Computed values

Magnesium on the aluminum site (Mg(Al)) in K3AlP2 (P-1) (Wyckoff 2i, x = 0.35, y = 0.22, z = 0.57, growth conditions giving the defect its lowest formation energy) was studied in r²SCAN+rVV10 with HSE06 band edges (remark: further charges may be stable), where its formation energy with Fermi level at valence band top (charge -1) equals 1.09 eV. A scandium-on-molybdenum antisite (Sc(Mo)) in orthorhombic scandium molybdate (8d site (0.14, 0.4, 0.38), growth conditions most favorable to the defect) was studied in r²SCAN with HSE06 band edges, where its formation energy with Fermi level at valence band top (charge -3) equals 15.01 eV. Sr vacancy in SrGe2P2 (P42mc) (site 2a at 0 0 0, in the growth that favours it most) was studied in r²SCAN with HSE06 band edges, where its formation energy with Fermi level at valence band top (charge 0) equals 1.64 eV, its formation energy with Fermi level at valence band top (charge -1) equals 1.65 eV and its formation energy with Fermi level at valence band top (charge -2) equals 1.70 eV. Within r²SCAN with HSE06 band edges, Cl on O's site in YCoO3 (Pnma) (site 8d at 0.2 0.55 0.69, in equilibrium with the phases into which the crystal would decompose) is found to have a formation energy with Fermi level at valence band top (charge +1) of 1.25 eV and a formation energy with Fermi level at valence band top (charge 0) of 3.72 eV.